{"formula": "CH3CH(CH3)NCCH3(ads) → CH3CH(CH3)NCCH2(ads) + H(ads) on NiSi(111) with mixed Ni/Si termination", "xc": "optB88-vdW//rev-vdW-DF2", "remark": "not checked against measurements", "reaction energy (each species adsorbed separately) [eV]": 0.04}
{"formula": "5-layer stack of BN in Ab Bc Ab Bc Cb stacking", "case": "site order: bottom to top, uppercase = anion", "xc": "DFT (LDA)", "remark": "not checked against measurements; the LDA lacks long-range dispersion", "interlayer binding energy (per interface) [meV/Å²]": 10.22}
{"formula": "F-Si(100) surface (2×1, 1 F on each dimer atom)", "case": "etch step (*O)(*Si)(*SiF)SiF + HF(g) → (*O)(*Si)SiF2 + *SiHF (HF breaking the Si-Si dimer bond; O inserted in one of its back bonds), in-plane cell area of 1.18 nm²", "xc": "transition-state theory on HSE06-D3(BJ)//r2SCAN+rVV10 with a ωB97M-V cluster correction", "remark": "r2SCAN+rVV10 missed its lab check on barriers", "log10 of the rate of crossing the barrier in s⁻¹ (from the gas at 1 Torr, per free site, 25 °C)": -19.0, "log10 of the rate of crossing the barrier in s⁻¹ (from the gas at 1 Torr, per free site, 250 °C)": -9.5, "log10 of the rate of crossing the barrier in s⁻¹ (from the gas at 1 Torr, per free site, 600 °C)": -4.3, "log10 of the rate constant of crossing the barrier in s⁻¹ (from the adsorbed state, 25 °C)": -15.0, "log10 of the rate constant of crossing the barrier in s⁻¹ (from the adsorbed state, 250 °C)": -3.5, "log10 of the rate constant of crossing the barrier in s⁻¹ (from the adsorbed state, 600 °C)": 2.6}
{"formula": "hydroxylated monoclinic HfO2 (-111) facet with 2.3 terminal OH and 2.3 μ-OH groups per nm²", "case": "surface O atom (bonded to 3 Hf, and to Hf of the adsorbate; 1.3 Å below the adsorbate-free surface's top heavy atom) beside the adsorbed product of the step O-Hf(OMe)3* + H2O → O-Hf(OH)(OMe)2* + MeOH (earlier: Hf(OMe)4 monomer binds at O-H and loses OMe as MeOH), adsorbed at a surface density of 0.76 × 10¹⁴ per cm²", "xc": "r2SCAN ΔSCF on r2SCAN+rVV10 geometries", "remark": "its lab check passed, but had no case like this; the product may have lower forms", "core-level O 1s binding energy (from the vacuum level of the adsorbate-free surface, calibrated to one measured line) [eV]": 535.34, "core-level O 1s binding-energy shift (relative to the substrate's own line) [eV]": 0.13, "initial-state part of the O 1s shift (relative to the substrate's own line) [eV]": -0.03, "final-state (screening) part of the O 1s shift (relative to the substrate's own line) [eV]": 0.16}
{"formula": "C_i near the SiO2/4H-SiC(1-100) interface", "case": "3.9 Å into the 4H-SiC from interface 1, bonded to 1 C + 2 Si at charge +2, bonded to 1 C + 3 Si at charge -2", "xc": "DFT (r2SCAN)", "remark": "one site in one model; the same calculation in HSE06 missed its lab check", "transition level above valence band of 4H-SiC (+2/+1) [eV]": 0.47, "transition level above valence band of 4H-SiC (+1/0) [eV]": 1.15, "transition level above valence band of 4H-SiC (0/-1) [eV]": 2.00, "transition level above valence band of 4H-SiC (-1/-2) [eV]": 2.47}
{"formula": "amorphous indium gallium oxide (2:1 In:Ga) with one O replaced by Cl", "case": "averaged over sites", "xc": "HISS", "remark": "a learned potential made the glass; not checked against measurements; only 4 of 8 sites gave a value; the sites that gave a value needn't be typical", "reaction energy of filling the O vacancy (negative if favourable) (from ½Cl2, charge 0 when empty and +1 when filled, Fermi level at the conduction band minimum) [eV]": -1.92, "reaction energy of filling the O vacancy (negative if favourable) (from ½Cl2, charge +2 when empty and +1 when filled, Fermi level at the conduction band minimum) [eV]": -1.74}
{"formula": "ScRh3C", "sg": "Pm-3m", "case": "r2SCAN structure", "xc": "LAK", "remark": "its Fermi surface is small, so slight doping could change this greatly", "product ρλ of resistivity and mean free path (constant mean free path) [×10⁻¹⁶ Ω m²]": 171}
{"formula": "Ag", "sg": "No. 225", "case": "1/2[1-10](111) slip", "xc": "LDA on r2SCAN geometries", "remark": "not checked against measurements", "unstable stacking fault energy (also relaxed sideways) [mJ/m²]": 131}
{"formula": "RuHCl3 adsorbed on the Al-terminated RuAl(100) surface", "xc": "rev-vdW-DF2", "shortest bond from adsorbate Ru to surface Al [Å]": 2.52, "shortest bond from adsorbate Cl to surface Al [Å]": 2.27, "shortest bond from adsorbate H to surface Al [Å]": 1.83, "longest Ru-Cl bond length within the adsorbate [Å]": 2.50, "Ru-H bond length within the adsorbate [Å]": 1.65}
{"formula": "GaAs", "case": "Mg_Ga defect, q = -1, n_def = 1 × 10²⁰ cm⁻³, no scattering by free carriers", "xc": "HSE06 (partly with r2SCAN force constants) + T-matrix and Boltzmann transport", "remark": "the same calculation in r2SCAN missed its lab check on dopants that give free carriers; the defect's scattering is probably a little low", "mean phonon-defect scattering rate from the force-constant change alone (0.5 THz) [ns⁻¹]": 0.020, "mean phonon-defect scattering rate from the force-constant change alone (1 THz) [ns⁻¹]": 0.40, "mean phonon-defect scattering rate from the force-constant change alone (1.5 THz) [ns⁻¹]": 4.5, "mean phonon-defect scattering rate from the force-constant change alone (2 THz) [ns⁻¹]": 56, "mean phonon-defect scattering rate from the force-constant change alone (3 THz) [ns⁻¹]": 29, "mean phonon-defect scattering rate from the force-constant change alone (4 THz) [ns⁻¹]": 2.0}
{"formula": "bare W(110) slab", "case": "reaction Mo(C6H6)2 → C12H11Mo* + H* (by C-H scission) at a full inhibitor layer of acetic acid (bound by AcOH → C2H3O2* + ½ H2; 7.4 per nm²), 1.48 nm² supercell, gas pressure 10 Pa", "xc": "transition-state theory on rev-vdW-DF2//r2SCAN+rVV10", "remark": "not checked against measurements; a structure isn't fully relaxed; from a constrained structure, not a true saddle; the final products' energy is unknown; the inhibitors move aside, over an unknown barrier; with estimated vibrations", "log10 of the net rate per site in s⁻¹, ignoring competing reactions (150 °C)": -77.7, "log10 of the net rate per site in s⁻¹, ignoring competing reactions (250 °C)": -63.0, "log10 of the net rate per site in s⁻¹, ignoring competing reactions (350 °C)": -52.9}
{"formula": "an isolated pair of neutral Na and K atoms", "case": "lowest electronic state found, spin-unrestricted", "xc": "scalar-relativistic r2SCAN", "expectation value of S² (0.4 Å apart)": 2.00, "expectation value of S² (0.45 Å apart)": 2.23, "expectation value of S² (0.5 Å apart)": 2.01, "expectation value of S² (0.6 Å apart)": 2.00, "expectation value of S² (0.7 Å apart)": 2.00, "expectation value of S² (0.8 Å apart)": 0.00}